According to DD-PBE0 on HSE06 geometries, platinum on the silicon site in zincblende SiC (3C polytype, charge +1, spin 1/2, about C1 symmetry, nucleus: Pt with 4 C at 2.01 to 2.03 Å, part of the defect and with the most spin) (remark: transition-metal guests' couplings missed their lab check; much of the isotropic part may be the PAW potential's error; the orbital term is left out, and may be large) has an isotropic hfcc for ¹⁹⁵Pt of -478 MHz.